Computed values

Task: estimate the r²SCAN+rVV10 shifted to the HSE06 gap result for K3Ta2AsSe11 (space group #9).
Answer: refractive index at 589 nm (along b) 2.94, refractive index at 589 nm (at 50° from c) 3.13 and refractive index at 589 nm (at 39° from a) 3.93

Task: estimate the DFT-r2SCAN result for CsLu(BH4)4 (space group #88).
Answer: electron density of states mass 4.3 m_e, effective density of conduction states at 300 K 2.2e+20 per cm³, distance to the next conduction band 0.00 eV, hole mass 9.6 m_e, hole density of states mass 12 m_e and effective density of valence states at 300 K 1e+21 per cm³

Task: estimate the DFT-r2SCAN result for CaIr4P3 (space group P4/mmm).
Answer: permittivity at 633 nm (ε1) 7.2 and permittivity at 633 nm (ε2) 21

Task: estimate the r²SCAN+U result for Li2MnGe3O8 (space group R-3m).
Answer: volume 10.4 Å³ per atom